diamond NV⁻ (cap Ge, [¹³C] = 3.55%) by r2SCAN with core polarisation => contact coupling a of ¹³C at C1 161 MHz